Simulation summary

We ran HSE06 on r2SCAN geometries on an O atom (bonded to 1 In, 1 Ga and 1 Zn; 2.70 Å from the defect) (the higher in coupling of 2 such) at an O vacancy holding one H (charge -1; as H on metal; the missing O was bonded to 1 In and 2 Ga; nearest metals Ga at 1.6 Å, Ga at 1.8 Å, In at 2.3 Å, Zn at 3.2 Å and Zn at 3.2 Å) in amorphous InGaZnO4 of low density (4.75 g/cm³) (remark: such values missed their lab check; a learned potential made the glass; metals trap two of the electrons, and in HSE06 such forms are almost never as stable as charge +1) and found that its electric quadrupole coupling constant C_Q of the O-17 nucleus is 5.49 MHz.
When decomposition of adsorbed CHC(O)CCO to adsorbed CHC(C)O and adsorbed CO on the Ir(211) surface is calculated with rev-vdW-DF2 (remark: not checked against measurements), the ΔEr (each adsorbed species calculated separately) is -1.73 eV.
When an MFM capacitor at V = 0 (film: Pca21 Hf0.5Zr0.5O2 (001), both electrodes: W (110)) (8 cation planes thick, ordered alloy, bcc W strained to fit the film, abrupt single-domain model, polarization counted from cubic fluorite, with W in place of all the outermost cations and 1 O added for each outermost cation at its top interface, polarized away from the top interface) is calculated with RPBE on r2SCAN+rVV10 geometries (remark: not checked against measurements; the film became distorted at an interface), the normal component of the electric field within the film (negative if directed against the polarisation) is -1.3 MV/cm.
We ran ωB97M-V/SMD//B3LYP-D4 with 12 explicit outer waters plus a DLPNO-CCSD(T) correction found without them on the displacement of 2 H2O from [Hf(OH)2(H2O)6]²⁺(aq) by H2O2(aq) to form [Hf(HO2)(OH)(H2O)5]²⁺(aq) (ligand, in any protonation state: peroxide) (remark: not checked against measurements, and ωB97M-V/SMD's mean absolute error on binding constants is 1.8 log units) and found that its log K at 25 °C is 6.0.
We ran PBE0-D3(BJ)//ωB97X-D3(BJ) on the reactant complex of the gas-phase ligand exchange MoOCl4 + AlH(CH3)2 → MoH(O)Cl3 + Al(CH3)2Cl (singlet) (remark: not checked against measurements) and found that its ΔH(298 K) relative to separated reactants is -38.7 kJ mol⁻¹.
We ran PBEsol at r2SCAN's lattice on a Sr–C defect pair (Sr_Hf–C_O) in monoclinic HfO2 in P2_1/c (charge +2, at a 3-fold site of O, C1 symmetry) and found that its interatomic distance d_C–O from the defect C, averaged over 2 adjacent O atoms is 1.328 Å.
We ran optB88-vdW//rev-vdW-DF2 on the H-transfer step from adsorbed CH3CH2CHC to the Ru(0001) surface, CH3CH2CHC* → CH3CHCHC* + H* (remark: the same calculation in rev-vdW-DF2 missed its lab check) and found that its activation energy from the adsorbed reactant is 0.79 eV.
When a single interstitial Mo atom in a-La2O3 (charge +1, Fermi level at mid-gap, mean over cells' lowest sites) is calculated with HSE06 on r2SCAN geometries (remark: not checked against measurements; a learned potential made the glass; charge or spin leaves the guest in some cells; the glass settled further in some cells; this method may prefer other sites), the solution energy referenced to the isolated Mo atom is -3.08 eV.
When the second transition state in the aqueous cleavage of the Ga-P bond of GaCl2(H2O)-PH2 (a cluster model of GaP) by H3PO4 (3 further explicit waters, etchant at 1 mol/L, a path on which the metal first binds the new group; at this point: 2 H transfers) is calculated with B3LYP-D4/C-PCM, the internuclear distance of the scissile Ga–P bond to the leaving group is 2.352 Å and the magnitude of the imaginary wavenumber is 1112 1/cm.
We ran r2SCAN+rVV10//rev-vdW-DF2 on CCHO/Mo(321) (remark: the same calculation in rev-vdW-DF2 missed its lab check) and found that its ΔE_form with CH4, H2O and H2 gases as the energy reference is 0.90 eV.
We ran ωB97M-V/SMD//B3LYP-D4 on the aqueous cleavage of the Si-O bond of Si(OSiH3)2(CH3)-OSiH3 (a cluster model of a low-k organosilicate) by water (helped by H2PO4⁻) (3 further explicit waters, etchant at 1 mol/L, associative path) (remark: this method missed its lab check) and found that its ΔG(separated reactants → reactant complex) at 25 °C is 26.3 kJ mol⁻¹, its Gibbs free energy of the first transition state (Si-O bond formation) relative to the separated reactants at 25 °C is 80.2 kJ mol⁻¹, its free energy of intermediate 1 (adduct) at 25 °C with respect to the separated reactants is 73.5 kJ mol⁻¹, its free energy of intermediate 2 (an adduct) with respect to the isolated reactants at 25 °C is 81.8 kJ mol⁻¹, its Gibbs free energy of TS3 (Si-O bond cleavage and H transfer) relative to the separated reactants at 25 °C is 84.6 kJ mol⁻¹ and its ΔGPC relative to isolated reactants (T = 25 °C) is 29.7 kJ mol⁻¹.
When ZrI3 in P6_3/mcm is calculated with optB88-vdW//rev-vdW-DF2 (remark: not checked against measurements; has imaginary modes), the ΔfG at T = 200 °C, harmonic, referenced to Zr(s) + I2(g) at p(I2) = 1 bar is -1.038 eV per atom, the ΔfG at T = 300 °C, harmonic, referenced to Zr(s) + I2(g) at p(I2) = 1 bar is -0.980 eV per atom and the ΔfG at T = 400 °C, harmonic, referenced to Zr(s) + I2(g) at p(I2) = 1 bar is -0.923 eV per atom.
When Pt5AgSi in P4/mmm (r2SCAN structure) is calculated with HSE06 + Boltzmann transport with a constant mean free path (remark: the same calculation in r2SCAN missed its lab check; the mean Hall coefficient's sign depends on the scattering that is assumed; may not be converged), the ordinary Hall coefficient for B ∥ a and ωcτ ≪ 1 at 295 K (RH < 0 for electrons) is 0.557 ×10⁻¹⁰ m³/C, the low-field ordinary Hall coeff. (295 K, B ∥ c, n-type negative) is 0.127 ×10⁻¹⁰ m³/C and the direction-averaged initial slope dρ_H/dB of the ordinary Hall resistivity at 295 K (negative if electron-like) is 0.414 ×10⁻¹⁰ m³/C.
We ran ωB97M-V//ωB97X-D3(BJ) on the gas-phase ion-pair process e⁻ + Be(OH)2 → Be(OH)⁺ + OH⁻ + e⁻ (remark: not checked against measurements) and found that its 0 K thermochemical threshold energy is 12.33 eV.
When F bound to the N vacancy in TaN in P-6m2 (F next to 6 Ta and 8 N, including the vacancy's formation, F taken from HF with release of H2, removed N referred to the pure element) is calculated with r2SCAN+rVV10 on rescaled r2SCAN geometries (remark: not checked against measurements), the energy of solution ΔE_sol (ZPE not included) is 5.61 eV and the impurity solution energy after r2SCAN zero-point correction is 5.55 eV.
When a vacancy of Zn in wurtzite ZnO in P63mc (charge 0, spin 1, about Cs symmetry, nucleus: Zn with 4 O at 1.93 to 2.01 Å, 2.01 Å from the atom with the most spin, mean of 2 alike) is calculated with DD-PBE0 on HSE06 geometries (remark: the isotropic part lacks core polarization), the isotropic part of the zinc-67 hyperfine coupling is -9.10 MHz and the Zn-67 anisotropic HFCC A_dip (A∥ = A_iso + 2A_dip) is 1.13 MHz.